Computed values

the prereaction complex for the ligand exchange Rh(CH2CHCH2)(CO)2(g) + Zn(C2H5)2(g) → Rh(C2H5)(CO)2(g) + Zn(CH2CHCH2)(C2H5)(g) (singlet) was studied in ωB97M-V//ωB97X-D3(BJ) (remark: not checked against measurements), where its enthalpy relative to the separated reactants at 298 K equals -30.7 kJ/mol.
Within ωB97M-V//ωB97X-D3(BJ), the reactant complex of the gas-phase protolysis Co(tmeda)Cl2 + N2H4 → Co(NH2NH)(tmeda)Cl + HCl (quartet; tmeda: tetramethylethylenediamine) (remark: not checked against measurements) is found to have an enthalpy relative to the separated reactants at 298 K of -73.6 kJ/mol.
the product complex of the gas-phase ligand exchange PtCl2(CO)2 + Al(CH3)3 → Pt(CH3)Cl(CO)2 + Al(CH3)2Cl (singlet) was studied in ωB97M-V//ωB97X-D3(BJ) (remark: not checked against measurements), where its enthalpy relative to the separated reactants at 298 K equals -187.4 kJ/mol.
Within PW6B95-D3(BJ)//ωB97X-D3(BJ), the prereactive complex for Mo(CO)5(g) + Si(OH)(CH3)(OSiH3)2(g) → MoH(OSi(CH3)(OSiH3)2)(CO)5(g) (singlet; second reactant: a molecular model of a silanol beside a methyl; surface modeled: a low-k organosilicate) (remark: not checked against measurements) is found to have an enthalpy relative to the separated reactants at 298 K of -95.6 kJ/mol.
the reactant complex of the gas-phase reaction Hf(CH3O)(MeCp)2(CH3) + B(OH)(OSiH3)2 → Hf(OB(OSiH3)2)(MeCp)2(CH3) + CH3OH (singlet; second reactant: a molecular model of boron's hydroxyl; surface modeled: silica) was studied in PBE0-D3(BJ)//ωB97X-D3(BJ) (remark: not checked against measurements), where its enthalpy relative to the separated reactants at 298 K equals -41.7 kJ/mol.
the reactant complex of the gas-phase insertion MoCl4 + SiCl2 → Mo(SiCl3)Cl3 (triplet) was studied in PBE0-D3(BJ)//ωB97X-D3(BJ) (remark: not checked against measurements), where its enthalpy relative to the separated reactants at 298 K equals -42.8 kJ/mol.
the pre-reaction complex of the gas-phase protolysis TiF4 + H2O2 → Ti(OOH)F3 + HF (singlet) was studied in ωB97M-V//ωB97X-D3(BJ) (remark: not checked against measurements), where its enthalpy relative to the separated reactants at 298 K equals -45.7 kJ/mol.
the reactant complex of the gas-phase reaction CH3C(O)OH + SiH(NH2)3 → H2 + Si(NH2)3(OC(O)(CH3)) (singlet; second reactant: a molecular model of a hydride on nitride; surface modeled: silicon nitride) was studied in r2SCAN-D4//ωB97X-D3(BJ) (remark: not checked against measurements), where its enthalpy relative to the separated reactants at 298 K equals -48.1 kJ/mol.